Calculated properties

When Sr2CaLa2Zr3O12 (space group P1) is calculated with HSE06, the theoretical E_gap is 5.1 eV.

We ran HSE06 on LaNiCl (space group P-3m1) and found that its theoretical E_gap is 0.6 eV.